First-principles data

Ta4Ag (space group I4/m) | PBEsol | volume per atom 17.6 Å^3/atom
CsBr (space group Pm-3m), on the lattice of TlBr | r2SCAN | calculated Eg (direct) 4.984 eV [measured: unstrained CsBr (CsCl type, Pm-3m): band gap 7.3 eV (mostly low-temperature values)]
LiCu₂AgZrSe₄ (space group P4̄2m), applied [001]–[100] shear of +4.5% | PET-MAD-S 1.6 (machine-learned potential) | elastic strain energy 1.689 meV atom⁻¹ | shear stress 0.543 GPa
WNb2S4Se2 (space group P-6m2) | mBEEF | N(E) within ~0.2 eV of EF 0.659 states/eV per atom